Computed values

At the DFT (r2SCAN) level, the (100) surface of Rb2MgHF3 [Immm] (4.0 Å film) shows a surface formation energy of 0.4 J/m².
According to vdW-DF-cx, the (110) facet of SrMg₄ [I4/m] (d_slab = 10.2 Å) (remark: doubtful: it includes the strain energy of another functional's geometry) has a surface formation energy of 0.8 J/m².
At the HSEsol level, the (100) facet of Ba₂Au [I4/mcm] (d_slab = 11.8 Å) (remark: doubtful: it includes the strain energy of another functional's geometry) shows a surface formation energy of 0.2 J/m².
According to MS-PBEl, the (110) facet of HfRuCoAl [F-43m] (d_slab = 8.6 Å) (remark: doubtful: it includes the strain energy of another functional's geometry) has a surface formation energy of 2.5 J/m².
According to DFT (PBEsol), the (001) facet of Nb₄Ru₅Ir [P-1] (d_slab = 12.2 Å) has a surface formation energy of 2.9 J/m².
At the DFT (PBEsol) level, the (100) facet of Pd₄Au₃Al [I4/mmm] (d_slab = 10.2 Å) shows a surface formation energy of 1.6 J/m².
At the SevenNet-0 (machine-learned potential) level, the (100) surface of BaLaFeO4 [I4mm] (3.8 Å film) shows a surface formation energy of 0.6 J/m².
According to hybrid DFT (HSE06), the (110) facet of ScAuAg [P4/mmm] (d_slab = 9.9 Å) (remark: doubtful: it includes the strain energy of another functional's geometry) has a surface formation energy of 1.2 J/m².
At the MACE-MPA-0 (machine-learned potential) level, the (11-20) facet of ScHf₃C₂S₂ [P3m1] (d_slab = 8.4 Å) shows a surface formation energy of 2.0 J/m².
At the DFT (PBEsol) level, the (110) facet of Fe₄CoPd₂Ni [P4mm] (d_slab = 5.6 Å) shows a surface formation energy of 2.3 J/m².
At the DFT (PBEsol) level, the (100) facet of SrIrSi [P4/nmm] (d_slab = 8.2 Å) shows a surface formation energy of 1.2 J/m².
According to HISS+SOC, the (11-20) facet of TiTaZnC [R3m] (d_slab = 6.1 Å) (remark: doubtful: it includes the strain energy of another functional's geometry) has a surface formation energy of 2.6 J/m².